clean Ru(0001), surface Ru atom (bonded to 9 Ru, and to C of the adsorbate; level with the adsorbate-free surface's top heavy atom) beside the adsorbed product of the step ZnEt2 → ZnEt* + Et*, coverage 0.99 × 10¹⁴ cm⁻² | r²SCAN+rVV10 (remark: the product may have lower forms) | lower end of the Ru–Ru bond-length range 2.59 Å | maximum Ru–Ru bond length 2.75 Å | ruthenium–carbon bond distance to the adsorbate 2.17 Å